According to PBE+D3(BJ), AlBNP (space group P-6m2, No. 187) (under uniaxial strain of -2% in the [11-20] direction) has a cell parameter along the c axis of 6.499 Å, a mass density of 2.482 g/cm³, an avg. NN distance r_NN of 1.808 Å, a minimum distance from N to its nearest neighbors of 1.809 Å, a longest N–neighbour distance in the first coordination sphere of 1.816 Å and an average Poisson strain of 0.344 %. At the PET-OMat-S (machine-learned potential) level, NiRh2Al5 (space group Pmm2) (remark: without LO-TO splitting) shows a highest optical phonon frequency at Γ of 406 1/cm.